| crystal | symmetry | system | theory | remark | ¹⁴N isotropic hyperfine coupling constant [MHz] | dipolar hyperfine coupling T of ¹⁴N (A∥ = A_iso + 2T) [MHz] | ¹⁴N quadrupole coupling constant e²qQ/h [MHz] | Voronoi spin population of the atom [electrons] |
|---|---|---|---|---|---|---|---|---|
| 2H-AlN | - | Zn–Ca complex (Zn_Al–Ca_Al), charge +1, spin 3/2, about Cs symmetry, nucleus: N with 2 Al at 1.86 Å, 1 Zn at 2.07 Å and 1 Ca at 2.19 Å, 3.74 Å from the atom with the most spin | DD-PBE0 on HSE06 geometries | a state with opposed spins is lower; the ground state is unsure | 6.30 | 10.6 | 5.52 | 0.694 |
| wurtzite GaN | P63mc | Li on Ga's site next to Si on Ga's site, charge 0, spin 1/2, about Cs symmetry, nucleus: N with 4 Ga at 1.95 to 1.96 Å, 2.99 Å from the atom with the most spin, mean of 2 alike | PBEsol on HSE06 geometries | - | 2.96 | 2.71 | 0.26 | 0.051 |